Calculated properties

* the reaction Si2H6* + Cl* → SiH3SiH2* + HCl* on Si-terminated Mo3Si(110) precovered with 8.9 Cl per nm², 1.35 nm² cell: harmonic transition-state theory on optB88-vdW//rev-vdW-DF2 (remark: the same calculation in rev-vdW-DF2 missed its lab check on clean surfaces' barriers; an adsorbed state may be short-lived; the layer rearranges into a higher form than its reference, and a lower one may exist; the barrier may be too high, as the path starts above the reactants' lowest state; the surface itself rearranges) log10 k_fwd (s⁻¹ per site, unit coverages) at 200 °C -7.1, log10 k_fwd (s⁻¹ per site, unit coverages) at 300 °C -4.0, log10 k_fwd (s⁻¹ per site, unit coverages) at 400 °C -1.8
* the reaction TaCl* → Ta* + Cl* on Al-terminated Al3Ta(110) precovered with 17.2 Al per nm², 1.4 nm² cell: harmonic transition-state theory on rev-vdW-DF2 (remark: this method missed its lab check on clean surfaces' barriers; the surface itself rearranges; a lower path, on which other bonds change too, may exist) base-10 logarithm of the forward reaction rate constant in s⁻¹ at 200 °C -2.2, base-10 logarithm of the forward reaction rate constant in s⁻¹ at 300 °C 0.3, base-10 logarithm of the forward reaction rate constant in s⁻¹ at 400 °C 2.1